First-principles data

When a film of Pm-3m ErMg(110) on I-42d CuAlTe2(110) is calculated with r²SCAN+rVV10 (remark: this method failed a lab check: work of separation), the work of interfacial separation is 1.55 J/m2.
When Ccce AuSn4(010) on I41/a HfGeO4(112) is calculated with r²SCAN+rVV10 with HSE06 band edges (remark: this method failed a lab check: a barrier's change between two metals on one substrate), the electron Schottky barrier is 2.55 eV and the hole Schottky barrier is 3.69 eV.
When a vertical AlOCl/GeI2 heterostructure of monolayers is calculated with r²SCAN+rVV10 with HSE06 band edges (remark: this method failed a lab check: barrier for holes), the valence band discontinuity ΔEv (positive if higher in the bottom layer) is 2.66 eV.
We ran r²SCAN with HSE06 band edges on the Li–BP(001) interface (remark: this method failed a lab check: a barrier's change between two contacts on one III–V crystal; this method failed a lab check: a barrier's change between two nitrides or other such compounds on Si or Ge) and found that its electron Schottky barrier is 0.718 eV and its hole Schottky barrier is 1.23 eV.